First-principles data

According to r2SCAN, InRhDy4 in #216 has a volume-normalized absorption cross section of a small nanosphere in water (400–700 nm) of 15 μm²/μm³ and a volume-normalized absorption cross section of a small nanosphere in water (700–1350 nm) of 5.8 μm²/μm³. At the r²SCAN+U+rVV10 level, potassium oxopentachloromolybdate(V) in #107 shows a NN Mo–O separation of 1.68 angstrom, a NN Mo–Cl separation of 2.41 angstrom and a NN K–Cl separation of 3.35 angstrom.